With DFT-r2SCAN, we obtain for BaCu in P63/mmc a density ρ of 4.66 g cm⁻³, a cohesive energy (E_coh) of 3.00 eV per atom and a total DOS at the Fermi energy of 0.48 per eV per atom.